Computed values

formula; symmetry; system; functional; result
C15 yttrium dialuminide; -; elements: metals; r²SCAN; energy of the cheapest swap of two unlike atoms 3.64 eV
Lu2ZnSe4; Pnma, orthorhombic; -; r²SCAN; bulk modulus 61 GPa
Mg3HgS4; P-43m; -; r²SCAN; volume 23.4 Å³/atom
La6InAl3Se14; P3, trigonal; -; HSE; "calculated least direct gap 1.23 eV; calculated band gap with spin-orbit coupling 1.13 eV"